DFT results

formula, symmetry, case, functional, remark, result
Pt1 Te1 Y2, No. 160, -, PET-OMAD-S (machine-learned potential), without LO-TO splitting, highest phonon wavenumber at q = 0 (without LO–TO splitting) 192 cm^-1
Co6 Ni1 Si7, No. 12, -, DFT (PBEsol), -, unit cell dimension a 16.10 Å; lattice parameter b 3.885 Å; lattice constant c 4.776 Å
K1 Na1 O5 Sm1 Ta1, No. 129, "(1 0 0) slab, t_film = 8.5 Å", DFT (PBEsol), "doubtful: the cells may differ in a second way, such as a distortion that only some of them made, so their differences needn't come from the stated change", slab thickness between the outermost nuclei 9.481 Å
ordered Cd0.6Zn0.4Se0.2Te0.4S0.4, No. 6, -, DFT (PBEsol), -, average electron effective mass 0.08 m0
YScN2, P2/m, "C substituting for N (site 2 of 4), 1 in 12", HSE06 hybrid DFT, -, substitution energy E_sub 4.30 eV
Mg2Cd3SSe4, R3m, "(11-20) surface, 4.2 Å film", HISS, -, calculated E_gap 3.64 eV
Ba1 Ca2 Mg1 O8 Si1 Sn1, No. 143, -, CAM-B3LYP, -, calculated E_gap 8.29 eV
ordered AgAl0.5Ga0.5S0.5Te1.5, No. 1, -, PET-OMAD-S (machine-learned potential), -, Voigt–Reuss–Hill shear modulus 17.75 GPa; Hill-averaged Young's modulus 47.46 GPa; highest Γ-point phonon frequency of the simulation cell 388.6 cm^-1; ΔE_mix vs. C2 Ag2Ga2STe3 and C2 Ag2Al2STe3 0.607 meV per atom; ν_VRH 0.337; vL (polycrystal) 3.620 km/s
Al4 As1 In2 N5, No. 1, -, r2SCAN meta-GGA, -, average nearest-neighbor distance around Al (CN = 3) 1.918 Å
Au8 Pt1, No. 139, "(0 0 1) slab, t_film = 6.1 Å", r2SCAN meta-GGA, doubtful, DOS near EF (about ±0.2 eV) 0.292 states/eV per atom
Au1 P1 Sr1, No. 187, "(11-20) slab, t_film = 6.4 Å", HSE06 hybrid DFT, doubtful: it includes the strain energy of another functional's geometry, specific surface energy 0.82 J/m^2
Bi1 Sc1 Zr2, No. 63, "(0 0 1) slab, t_film = 8.5 Å", r2SCAN meta-GGA, -, work function Φ 3.67 eV